Computed values

Formula & Space group & Case & Method & Remark & Result \\
\hline
ordered Ga$_{0.4}$Al$_{0.6}$ & R$\bar{3}$m & (10$\bar{1}$1) surface plane, thickness t = 10.0 Å & HISS & - & computed band gap 0.00 eV \\
VSe$_2$ & - & 2D sheet & optB86b-vdW+U & - & largest spin moment on one atom 1.249 μB \\
W$_2$IrPt & P4/mmm & - & PET-OMat-S (machine-learned potential) & - & elastic constant C44 192.9 GPa; Poisson's ratio (Hill average) 0.271; longitudinal speed of sound in a polycrystal 5.019 km/s; transverse speed of sound in a polycrystal 2.812 km/s; elastic Debye temperature 374.6 K \\
Ti$_4$CoZn$_3$ & P4/mmm & (1 1 0) surface plane, thickness t = 4.3 Å & HSE06 & doubtful & work function 4.15 eV \\
angelellite (Fe$_4$As$_2$O$_{11}$) & - & $\mathrm{V_{O}}$ (q = 0) (site 2 of 6), calculated in a cell of 34 atoms & r2SCAN & not the ground state & net spin moment of the cell 40 μB; largest spin moment on one atom 4.039 μB \\
ordered MnAs$_{0.5}$Sb$_{0.5}$ & P$\bar{6}$m2 & - & PBEsol+DMFT & - & largest lasting moment of a d shell in the paramagnet 2.663 μB; largest instantaneous moment of a d shell 3.019 μB \\
ordered NbW$_{0.5}$Mo$_{1.5}$ & Cmmm & (0 1 0) surface plane, thickness t = 6.7 Å & r2SCAN & - & surface energy 3.11 J/m2 \\
YFeGe$_2$ & R$\bar{3}$m & $\mathrm{Ge_{Fe}}$ (q = 0), 32-atom host supercell, chemical potentials taken from the elemental phases & N12 & not the ground state; doubtful: it includes the strain energy of another functional's geometry & formation energy 0.64 eV \\
PtGaAl$_4$ & Fddd & $\mathrm{Pt_{i}}$ (q = 0), calculated in a cell of 24 atoms & r²SCAN+SOC & - & density of states within about 0.4 eV of the Fermi level 0.191 states/eV per atom \\
Bi$_2$Si$_3$O$_9$ & P6$_3$/m & vanadium at the bismuth position, on 1 of 4 sublattice sites & r2SCAN & - & substitution energy -1.09 eV \\
GaAl$_2$P$_3$ & C222$_1$ & (1 1 0) surface plane, thickness t = 5.2 Å & mBEEF & doubtful: it includes the strain energy of another functional's geometry & surface energy 1.07 J/m2 \\
InGa2P3 & C2/m & (100) surface, 11.9 Å film & PET-OMat-S (machine-learned potential) & - & surface energy 0.65 J/m2 \\
CaLaPt$_2$Ni$_6$B$_2$ & P6/mmm & $\mathrm{Ca_{Pt}}$ (q = 0), 36-atom host supercell, chemical potentials taken from the elemental phases & PET-OMat-S (machine-learned potential) & - & formation energy 0.82 eV \\
ScZrRuCo & F-43m & (110) surface, 6.7 Å film & r2SCAN & - & mean distance to the nearest neighbour 2.673 Å; distance between the film's outermost nuclei 4.685 Å; shortest distance between two atoms 2.576 Å \\
Ba$_2$Ga$_3$Si & P$\bar{6}$m2 & $\mathrm{V_{Ga}}$ (q = 0) (site 1 of 3), 24-atom host supercell, chemical potentials taken from the elemental phases & PET-OMat-S (machine-learned potential) & - & formation energy 1.41 eV \\
SnTeS$_4$ & C2/m & 2D sheet, 3 layers thick & rVV10 & - & ionization potential 6.14 eV \\
Mn$_3$GeC & Pm$\bar{3}$m & - & PBEsol+DMFT & - & largest lasting moment of a d shell in the paramagnet 1.018 μB; largest instantaneous moment of a d shell 2.144 μB \\
Hf2TaS4Se2 & P-3m1 & As substituting for S (site 2 of 2), 1 in 16 & optPBE-vdW & doubtful: it includes the strain energy of another functional's geometry & substitution energy 2.64 eV \\
Fe$_3$RhCo$_2$ & P4/mmm & (1 1 0) surface plane, thickness t = 6.0 Å & PBEsol & - & magnetic moment 2.17 μB/atom \\
V$_{12}$AuGa$_3$ & Pmmm & - & PBEsol & - & density of states within about 0.4 eV of the Fermi level 1.378 states/eV per atom \\
W$_2$SnTe$_2$S$_2$Se$_2$ & - & 2D sheet & LDA & doubtful: it includes the strain energy of another functional's geometry & energy of mixing from W2SnS4Se2 and W2SnTe4Se2 as such sheets -16.71 meV/atom \\
Bi$_2$SbGaTe$_6$ & Pm & 2D sheet, 1-layer & rVV10 & - & formation energy -0.07 eV/atom \\
CePdAl3 & I4mm & (100) surface, 6.4 Å film & MS-PBEl & - & work function 3.87 eV \\
MgAgSe$_2$O$_6$ & C2/m & $\mathrm{I_{Se}}$, on 1 of 6 sublattice sites & PBEsol & - & density of states within about 0.4 eV of the Fermi level 0.209 states/eV per atom \\
Ti2CoCu3Al2 & Pm & - & r2SCAN & - & density of states within about 0.4 eV of the Fermi level 0.642 states/eV per atom \\
Al$_2$SbBi & I$\bar{4}$2d & (1 1 0) surface plane, thickness t = 4.4 Å & vdW-DF2 & - & electron affinity 3.41 eV \\
YNi4As2 & P42/mnm & (001) surface, 5.6 Å film & SOGGA & - & density of states within about 0.2 eV of the Fermi level 0.949 states/eV per atom \\
HfPt$_2$Se$_3$Te$_3$ & Cm & 2D sheet, 2 layers thick & HSE06+D3(BJ) & doubtful: this k-mesh is coarse for a metal & electron affinity 4.40 eV \\
Ti$_2$W & P$\bar{3}$m1 & $\mathrm{Nb_{Ti}}$, on 1 of 36 sublattice sites & HSE12s & doubtful: the cells may differ in a second way, such as a distortion that only some of them made, so their differences needn't come from the stated change & density of states within about 0.4 eV of the Fermi level 1.052 states/eV per atom \\
BaCaPb & P4/nmm & (1 0 1) surface plane, thickness t = 17.8 Å & PBEsol & - & electron affinity 3.73 eV \\
CdHg$_3$Se$_2$Te$_2$ & R3m & (11$\bar{2}$0) surface plane, thickness t = 11.2 Å & PBEsol & - & ionization potential 5.09 eV \\
Cs$_6$AlSb$_3$ & P2$_1$/m & (0 1 0) surface plane, thickness t = 9.7 Å & r2SCAN & - & computed band gap 0.47 eV \\